{"formula": "In2GeTe", "sg": "I-42d, #122", "xc": "HSE", "calculated band gap [eV]": 0.42}
{"formula": "Cs3H2F", "sg": "P-3m1, #164", "xc": "GGA-PBEsol", "volume [Å³/atom]": 28.8}